Computed values

BaNNi in #62 by DFT-r2SCAN -> volume 20.3 Å³ per atom